Computed values

At the DFT (PBEsol) level, WMoN (C2/m) shows an E_form of -0.3 eV per atom.
According to rev-vdW-DF2, BiSb3Se4Te2 (Pm) has a volume of 30 Å³ per atom.